DFT results

Compound, Case, Functional, Remark, Result
the reaction CO2* → CO* + O* on Ru(0001) precovered with 11.8 O per nm², 1.02 nm² cell, harmonic transition-state theory on RPBE//rev-vdW-DF2, -, "base-10 logarithm of the forward reaction rate constant in s⁻¹ at 200 °C -9.5; base-10 logarithm of the forward reaction rate constant in s⁻¹ at 300 °C -6.0; base-10 logarithm of the forward reaction rate constant in s⁻¹ at 400 °C -3.5; log10(k_rev/s⁻¹) at 300 °C, per site at unit coverages -1.0; base-10 logarithm of the reaction probability per incident gas molecule at 300 °C, if not blocked by the layer -21.0"
(101) surface of α-cristobalite SiO2 with 4.9 fluorine atoms per square nanometer, "etch step (*O)SiF3 + HCl(g) → *OH + SiClF3(g) (HCl breaking the last Si-O back bond; once the site has reacted with 2 HF), 1.63 nm² cell", HSE06-D3(BJ)//r²SCAN+rVV10 with a ωB97M-V cluster correction, r2SCAN+rVV10 missed its lab check on barriers, "activation barrier relative to the adsorbed reactants 1.40 eV; barrier height relative to the separated reactants 1.15 eV; ΔE‡_rev (adsorbed products → TS) 1.07 eV; overall activation energy (maximum energy rise from any state to any later state, desorption included) 1.40 eV"